Q: What does r2SCAN+rVV10 give for substrate-free 1L-InSe with one adsorbed Al atom (remark: depends on the cell's size; the same atoms are lower as another defect; not checked against measurements)?
A: The binding energy of the free neutral atom to the sheet (positive if bound) is 1.28 eV.

Task: estimate the HSE06 hybrid DFT result for S interstitial impurity inside a free-standing trigonal-prismatic (2H) MoS<sub>2</sub> monolayer (remark: the same atoms are lower as another defect; not checked against measurements).
Answer: binding energy of the free neutral atom to the sheet (positive if bound) -3.78 eV

Q: What does HSE06 hybrid DFT give for the Ti adatom on the S side of free-standing monolayer Janus 2H-MoSSe (remark: not checked against measurements)?
A: The binding energy of the free neutral atom to the sheet (positive if bound) is 2.48 eV.

Task: estimate the r2SCAN+rVV10 result for In adsorbed on free-standing single-layer 2H-MoSe<sub>2</sub> (remark: not checked against measurements).
Answer: binding energy of the free neutral atom to the sheet (positive if bound) 1.28 eV